When Mg3SnSi2O8 (C2/m) (-1% biaxial strain in the (100) plane) is calculated with HSE06, the calculated lowest direct bandgap is 3.480 eV, the strain energy per atom is 1.554 meV per atom and the average in-plane stress (tensile positive) is -1.947 GPa.